Task: estimate the r2SCAN+rVV10 with HSE06 band edges result for a hexagonal CdS(10-10)/trigonal SrZn2P2(0001) stack.
Answer: valence-band edge of CdS above that of SrZn2P2 -1.09 eV and conduction-band edge of CdS above that of SrZn2P2 -0.342 eV